Calculated properties

* Pb2Si5C [P3m1]: r2SCAN volume per atom 21.7 Å3/atom
* Zr3O [R-3c], +0.75% [11-20] uniaxial strain: HSE06 computed band gap 0.00 eV
* SrLa4Mg [P4/mmm]: PBEsol near-Fermi-level density of states (DOS, window half-width ≈ 0.2 eV) 1.234 states/eV per atom, VRH shear modulus G 14.26 GPa, E_VRH 35.87 GPa, C11 43.50 GPa, C12 8.62 GPa, C13 20.97 GPa
* HfZrN2O [I4mm]: LDA (remark: doubtful) average electron effective mass 0.32 m₀